First-principles data

Compound & Space group & System & Functional & Remark & Result & measured \\
\hline
MoRuNiAl & P4mm & - & PBE & - & electronic DOS in a window of about ±0.2 eV centered on the Fermi energy 0.732 states/eV per atom; average v$_F$ 3.680 10⁵ m/s & - \\
MoWC$_2$ & P$\bar{6}$m2, #187 & keeping the TaWC$_2$ lattice & r2SCAN & - & electronic DOS in a window of about ±0.2 eV centered on the Fermi energy 0.172 states/eV per atom & - \\
B2 AuMg & Pm-3m & - & PBE & - & electronic DOS in a window of about ±0.2 eV centered on the Fermi energy 0.283 states/eV per atom; average v$_F$ 12.99 10⁵ m/s; direction-averaged ω$_p$ 8.712 eV; direction-averaged ρλ 8.894 10⁻¹⁶ Ω m² & - \\
NbRu$_2$Al & Fm$\bar{3}$m, #225 & - & AM05 & - & electronic DOS in a window of about ±0.2 eV centered on the Fermi energy 0.083 states/eV per atom & - \\
IrS$_2$ & P4$_2$/mnm, #136 & - & r2SCAN & - & electronic DOS in a window of about ±0.2 eV centered on the Fermi energy 0.869 states/eV per atom & - \\
RuIrSi$_2$ & P4/mmm, #123 & keeping the RuCoSi$_2$ lattice & AM05 & - & electronic DOS in a window of about ±0.2 eV centered on the Fermi energy 0.589 states/eV per atom; average v$_F$ 3.813 10⁵ m/s & - \\
CaAuSb & F$\bar{4}$3m, #216 & - & r2SCAN+D3(BJ) & - & electronic DOS in a window of about ±0.2 eV centered on the Fermi energy 0.028 states/eV per atom & - \\
delta-TiH2 & Fm-3m & +1% biaxial strain in the (001) plane & r2SCAN & - & electronic DOS in a window of about ±0.2 eV centered on the Fermi energy 0.466 states/eV per atom; average v$_F$ 2.184 10⁵ m/s; direction-averaged ω$_p$ 3.073 eV; ħω_p,ab 3.083 eV; Drude ħω_p (c-axis component) 3.053 eV; direction-averaged ρλ 13.43 10⁻¹⁶ Ω m² & - \\
AlIn$_2$N$_2$P & I$\bar{4}$m2, #119 & - & rSCAN & doubtful & electronic DOS in a window of about ±0.2 eV centered on the Fermi energy 0.022 states/eV per atom & - \\
GaInSb$_2$ & C222, #21 & - & r2SCAN & - & electronic DOS in a window of about ±0.2 eV centered on the Fermi energy 0.365 states/eV per atom; average v$_F$ 11.15 10⁵ m/s; direction-averaged ω$_p$ 7.583 eV; direction-averaged ρλ 11.16 10⁻¹⁶ Ω m² & - \\
Ti$_2$VCN$_2$ & I4/mmm, #139 & - & PBE & - & electronic DOS in a window of about ±0.2 eV centered on the Fermi energy 0.421 states/eV per atom & - \\
SrAl$_2$Ge$_2$ & P$\bar{3}$m1, #164 & - & PBEsol & - & electronic DOS in a window of about ±0.2 eV centered on the Fermi energy 0.123 states/eV per atom; direction-averaged ρλ 82.75 10⁻¹⁶ Ω m²; ρλ perpendicular to the c-axis 65.61 10⁻¹⁶ Ω m² & - \\
rutile-type RuO$_2$ & - & +2.25% uniaxial deformation along [110] & PBEsol & - & electronic DOS in a window of about ±0.2 eV centered on the Fermi energy 0.618 states/eV per atom; direction-averaged ω$_p$ 3.665 eV; direction-averaged ρλ 11.17 10⁻¹⁶ Ω m²; elastic strain energy 6.905 meV/atom; σ$_{uniaxial}$ (tensile > 0) 9.288 GPa & unstrained RuO2 (P42/mnm): plasma energy 5.22 eV (Drude term of Drude-Lorentz fit, bulk) \\
beta-brass (CuZn) & - & (111)-plane biaxial strain: +1% & PBE & - & electronic DOS in a window of about ±0.2 eV centered on the Fermi energy 0.255 states/eV per atom; average v$_F$ 13.31 10⁵ m/s; direction-averaged ω$_p$ 9.542 eV; ħω_p,ab 9.527 eV; Drude ħω_p (c-axis component) 9.573 eV; direction-averaged ρλ 7.331 10⁻¹⁶ Ω m² & - \\
LiHg & Pm$\bar{3}$m, #221 & keeping the LiPb lattice & MS2 & - & electronic DOS in a window of about ±0.2 eV centered on the Fermi energy 0.353 states/eV per atom; average v$_F$ 10.84 10⁵ m/s & - \\
rock-salt TiC & Fm-3m & -0.8% biaxial strain in the (001) plane & PBEsol & - & electronic DOS in a window of about ±0.2 eV centered on the Fermi energy 0.148 states/eV per atom; direction-averaged ω$_p$ 3.628 eV; ħω_p,ab 3.629 eV; Drude ħω_p (c-axis component) 3.627 eV; direction-averaged ρλ 22.98 10⁻¹⁶ Ω m²; ρλ perpendicular to the c-axis 23.18 10⁻¹⁶ Ω m² & - \\
hcp Y & P6$_3$/mmc, #194 & - & LDA & - & electronic DOS in a window of about ±0.2 eV centered on the Fermi energy 1.913 states/eV per atom; average v$_F$ 2.588 10⁵ m/s & - \\
L21 ZrPd$_2$Al & - & - & r2SCAN & - & electronic DOS in a window of about ±0.2 eV centered on the Fermi energy 0.647 states/eV per atom; average v$_F$ 4.155 10⁵ m/s & - \\
gray tin (Sn) & - & - & PBE+D3(BJ) & - & electronic DOS in a window of about ±0.2 eV centered on the Fermi energy 0.064 states/eV per atom & - \\
Au$_5$Ag & R32, #155 & - & optB86b-vdW & - & electronic DOS in a window of about ±0.2 eV centered on the Fermi energy 0.304 states/eV per atom & - \\
LuNi$_2$ Laves phase & - & - & PBE & - & electronic DOS in a window of about ±0.2 eV centered on the Fermi energy 0.667 states/eV per atom & - \\
Ag$_3$Sn & Pm$\bar{3}$m, #221 & - & BLYP & doubtful & electronic DOS in a window of about ±0.2 eV centered on the Fermi energy 0.323 states/eV per atom & - \\
La$_2$C & R$\bar{3}$m, #166 & - & r2SCAN & - & electronic DOS in a window of about ±0.2 eV centered on the Fermi energy 0.660 states/eV per atom; average v$_F$ 4.059 10⁵ m/s; direction-averaged ω$_p$ 3.503 eV; ħω_p,ab 3.905 eV; Drude ħω_p (c-axis component) 2.511 eV; direction-averaged ρλ 19.51 10⁻¹⁶ Ω m² & - \\
LuAg$_2$ & I4/mmm, #139 & - & PBEsol & - & electronic DOS in a window of about ±0.2 eV centered on the Fermi energy 0.362 states/eV per atom; average v$_F$ 6.411 10⁵ m/s; Hill shear modulus 38.13 GPa; Young's modulus (Voigt–Reuss–Hill average) 101.0 GPa; elastic constant C$_{11}$ 115.8 GPa; elastic constant C$_{12}$ 91.05 GPa & - \\
half-Heusler MgNiSb & - & - & LDA & - & electronic DOS in a window of about ±0.2 eV centered on the Fermi energy 0.454 states/eV per atom; average v$_F$ 7.049 10⁵ m/s & - \\
Li$_2$PtGa & F$\bar{4}$3m, #216 & - & PBEsol & - & electronic DOS in a window of about ±0.2 eV centered on the Fermi energy 0.333 states/eV per atom; average v$_F$ 8.755 10⁵ m/s; Hill shear modulus 36.62 GPa; Young's modulus (Voigt–Reuss–Hill average) 97.13 GPa; elastic constant C$_{11}$ 112.3 GPa; elastic constant C$_{12}$ 83.55 GPa & - \\
Tc & Fm$\bar{3}$m, #225 & - & LDA (VWN) & - & electronic DOS in a window of about ±0.2 eV centered on the Fermi energy 1.089 states/eV per atom; average v$_F$ 6.949 10⁵ m/s; direction-averaged ω$_p$ 10.69 eV; direction-averaged ρλ 3.413 10⁻¹⁶ Ω m² & - \\
Li$_2$CuAs & P6$_3$/mmc, #194 & - & rSCAN & - & electronic DOS in a window of about ±0.2 eV centered on the Fermi energy 0.075 states/eV per atom & - \\
Ni$_3$Sn$_2$S$_2$ & R$\bar{3}$m, #166 & keeping the Rh$_3$Sn$_2$S$_2$ lattice & PW91 & - & electronic DOS in a window of about ±0.2 eV centered on the Fermi energy 0.526 states/eV per atom & - \\
PdAl & P2$_1$3, #198 & - & optB86b-vdW & - & electronic DOS in a window of about ±0.2 eV centered on the Fermi energy 0.246 states/eV per atom & - \\
ZrTiW$_2$N$_4$ & I$\bar{4}$m2, #119 & - & PBEsol & - & electronic DOS in a window of about ±0.2 eV centered on the Fermi energy 0.526 states/eV per atom & - \\
L12 TiRh$_3$ & - & - & WC & - & electronic DOS in a window of about ±0.2 eV centered on the Fermi energy 0.912 states/eV per atom; average v$_F$ 4.085 10⁵ m/s & - \\